Computed values

MgPtTeO6 [P-31c, #163], T = 600 K / r2SCAN / lattice contribution to the thermal conductivity 7.7 W/(m·K) / isotopically pure κ_ph 7.8 W/(m·K) / κ_lat (grain size 100 nm) 5.7 W/(m·K) / lattice thermal diffusivity 2.3 mm²/s / volumetric heat capacity at constant volume 3.32 MJ/(m³ K) / heat-capacity-weighted anharmonic phonon linewidth as a percentage of frequency 2.1
CuMg2(PO4)2 [P-1, #2], T = 600 K / r2SCAN / lattice contribution to the thermal conductivity 5.9 W/(m·K) / isotopically pure κ_ph 5.9 W/(m·K) / κ_lat (grain size 100 nm) 4.5 W/(m·K) / lattice thermal diffusivity 1.8 mm²/s / volumetric heat capacity at constant volume 3.26 MJ/(m³ K) / heat-capacity-weighted anharmonic phonon linewidth as a percentage of frequency 2.7